Simulation summary

With DFT-LDA, we obtain for a substitutional gallium impurity at the silicon site (Ga_Si) in monoclinic Ti₂SiGe (#12) (1 of 7 replaced) a density of states N(E) averaged over approximately EF ± 0.4 eV of 0.651 states/eV per atom.
With rev-vdW-DF2, we obtain for monoclinic Mo₄O₂Se₃Te₃ (#6) a density of states N(E) averaged over approximately EF ± 0.4 eV of 0.366 states/eV per atom.
With r²SCAN, we obtain for a substitutional carbon impurity at the nitrogen site (C_N) (next to 3 Mo and 3 Ta) in hexagonal TaMo₃N₄ (#187) (25% C doping) a density of states N(E) averaged over approximately EF ± 0.4 eV of 0.337 states/eV per atom.
Calculations on NiCuAl (P3m1) with GGA-PBEsol yield a density of states N(E) averaged over approximately EF ± 0.4 eV of 0.600 states/eV per atom.
Calculations on a neutral titanium vacancy defect (Vac_Ti) in orthorhombic TiWSi₄ (#22) (36-atom simulation cell) with rev-vdW-DF2 yield a density of states N(E) averaged over approximately EF ± 0.4 eV of 0.316 states/eV per atom.
Calculations on Ga substituting for Si (next to 2 Nb, 6 Si and 4 Ta) in NbTaSi2 (Pmm2) (25% Ga) with PW91 yield a density of states N(E) averaged over approximately EF ± 0.4 eV of 0.422 states/eV per atom.
With DFT-LDA, we obtain for a neutral Ga interstitial in theta-CuGa2 (P4/mmm) (24-atom cell) a density of states N(E) averaged over approximately EF ± 0.4 eV of 0.265 states/eV per atom.
Calculations on a neutral Ti vacancy (site 1 of 3) in ZrTiN2 (Amm2) (24-atom cell) with GGA-PBE yield a density of states N(E) averaged over approximately EF ± 0.4 eV of 0.334 states/eV per atom.
With r2SCAN+rVV10, we obtain for Pb substituting for Sn in A15 V3Sn (Pm-3n) (25% Pb) (remark: doubtful) a density of states N(E) averaged over approximately EF ± 0.4 eV of 1.063 states/eV per atom.
With revPBE, we obtain for L12 NbRu₃ (#221) a density of states N(E) averaged over approximately EF ± 0.4 eV of 1.116 states/eV per atom.
Calculations on monoclinic Mn₂Fe₃Pt₃Ni₄ (#6) with DFT-LDA yield a density of states N(E) averaged over approximately EF ± 0.4 eV of 1.400 states/eV per atom, a DOS spin polarization near EF of 5.08 % and a largest atomic spin magnetic moment of 2.893 μB.
Calculations on a neutral sulfur vacancy defect (Vac_S) (next to 3 W) in trigonal NbWS₂Se₂ (#156) (24-atom simulation cell) with PBE+D3(BJ) yield a density of states N(E) averaged over approximately EF ± 0.4 eV of 0.436 states/eV per atom.